Crystal & Space group & System & Theory & Remark & Result \\
\hline
CF$_{3}$COOH on non-crystalline SiO$_{2}$ with 2.1 O–SiMe3 and 2.1 OH per nm² & - & 0.69 intact molecules per nm² & RPBE-D3//r2SCAN+rVV10 & not checked against measurements; one small patch, and a learned potential made the glass; the surface is metastable, as it has a lower form; at best metastable, as a reacted form is lower in r2SCAN+rVV10 & adsorption energy, negative when adsorption is favourable -0.60 eV \\
Al(CH$_{3}$)$_{3}$ on the Al/Ni-terminated (110) facet of NiAl after preadsorption of 3.7 Cp rings per nm² & - & surface cell area 1.64 nm² & r2SCAN+rVV10//rev-vdW-DF2 & the same calculation in rev-vdW-DF2 missed its lab check on clean surfaces; it may split as it lands; the clean surface's cell may differ in width; it binds differently on the clean surface & ΔE$_{ads}$ relative to the clean surface (positive = weaker adsorption) 0.33 eV \\
the reaction iPr-amd* + CH3CH2OH* → HiPr-amd* + CH3CH2O* on Cu(111) & - & HiPr-amd: N,N'-diisopropylacetamidine, iPr-amd: N,N'-diisopropylacetamidinate & harmonic transition-state theory on optB88-vdW//rev-vdW-DF2 & the same calculation in rev-vdW-DF2 missed its lab check on barriers & log10 k$_{fwd}$ (s⁻¹ per site, unit coverages) at 200 °C 11.4; log10 k$_{fwd}$ (s⁻¹ per site, unit coverages) at 300 °C 11.3; log10 k$_{fwd}$ (s⁻¹ per site, unit coverages) at 400 °C 11.2; log10 of the reverse rate constant in s⁻¹ at 300 °C, per site at unit coverages 9.4 \\
clean Si(100)-p(2×2) with buckled dimers & - & etch step CH3F(g) → CH3 (on 1 Si) + F (on 1 Si) (CH3F breaking its C-F bond), 1.18 nm² surface cell & r2SCAN+rVV10 & - & F-C separation at the saddle point (bond broken in the reaction) 1.68 Å; lower bound on ν‡, the imaginary frequency at the saddle point 446 cm^-1 \\
Sr-doped tetragonal ZrO$_{2}$ (P42/nmc, 6.25% cation substitution, 3.12% of O sites vacant for charge compensation) with dopants sequentially filling adjacent cation planes perpendicular to the b axis of the polar phase & - & no external stress, supercell composition Zr$_{30}$Sr$_{2}$O$_{62}$ & r2SCAN+rVV10 & not checked against measurements & Hill bulk modulus, B$_{H}$ 200 GPa; Hill-averaged shear modulus 68 GPa \\
fourth intermediate in the aqueous cleavage of the Si-N bond of Si(NH2)2F-NHSiH3 (a cluster model of silicon nitride) by H3PO4 & - & 3 further explicit waters, etchant at 1 mol/L, associative path; at this point: adduct & ωB97M-V/SMD//B3LYP-D4 & - & WBI of the Si–N bond to the leaving group 0.46; IAO atomic charge at the Si centre 1.81 e; IAO charge on the leaving N -0.93 e \\
near-interface Si DB (back bonds to 2 Si + 1 Ge) in nitrided SiO$_{2}$/strained Si$_{0.75}$Ge$_{0.25}$(110) (lattice-matched to Si) & - & 0.7 angstroms inside the Si$_{0.75}$Ge$_{0.25}$ from interface 1 & DFT-r2SCAN & one site in one model; the same calculation in HSE06 failed its lab check on Si and SiC & 0/-1 trap level above the Si$_{0.75}$Ge$_{0.25}$ valence band edge 0.45 eV \\
bulk Co crystal & P63/mmc & etch reaction Co(s) + 2 HCl(g) + 2 NH3(g) → CoCl2(NH3)2(g) + H2(g) & rev-vdW-DF2//r2SCAN+rVV10 & only r2SCAN+rVV10 has a lab check's verdict; another spin state is close in energy & overall reaction energy per removed atom -0.55 eV \\
non-crystalline In–Ga–Zn oxide with [In]:[Ga]:[Zn] = 1:1:2 & - & O atom (bonded to 1 In and 3 Zn; 3.25 Å from the defect) at an O vacancy (charge +2; the missing O was bonded to 1 In, 1 Ga and 2 Zn; nearest metals Zn at 1.8 Å, In at 2.3 Å, Zn at 2.5 Å, Zn at 3.0 Å and Ga at 3.1 Å) & LAK on r2SCAN geometries & such values missed their lab check; a learned potential made the glass; includes a lasting rearrangement of the glass & oxygen-17 quadrupolar coupling C_Q 4.89 MHz \\
amorphous Hf$_{0.5}$Zr$_{0.5}$O$_{2}$/amorphous SiO$_{2}$ heterostructure & - & Si atom (bonded to 4 O at 1.62 to 1.64 Å; 5.2 Å into the amorphous SiO2 from the interface) in a stack & HSE06 ΔSCF & atoms' shifts narrowly missed their lab check; one small model of the interface; the frozen core made Si's shifts 12% too large in test molecules & core-level shift (CLS) of Si 2p from its mean binding energy at interior sites of the amorphous SiO$_{2}$ 0.17 eV \\
a-InGaZnO (In:Ga:Zn = 1:2:1) with one O atom replaced by N & - & O site with initial bond lengths O–Zn 1.93, 1.94, 2.01 Å and O–Ga 2.02 Å, Fermi level at the CBM, chemical potentials from ½N$_{2}$ and ½O$_{2}$ & DFT-r2SCAN & a learned potential made the glass; not checked against measurements, and a related check on crystals missed; a single hole may be bound too weakly; one site in one model & formation energy of the defect in the 0 charge state 4.82 eV \\
gaseous AlH2(iPr-amd) & - & iPr-amd: N,N'-diisopropylacetamidinate & PBE0-D3(BJ) & - & electric dipole moment 4.42 D; highest occupied molecular orbital energy -6.32 eV; calculated frontier orbital energy gap 5.92 eV; zero-point vibrational energy 679.6 kJ mol⁻¹; standard molar entropy S°_m(298 K) 499 J/(mol K) \\